Simulation summary

At the r2SCAN level, ZrGeO3 (space group #14) shows a net spin moment of 0.00 Bohr magnetons per atom.

At the r2SCAN+rVV10 level, Sr3MgCdAs2Se2 (space group #10) shows an E_form of -1.60 eV atom⁻¹.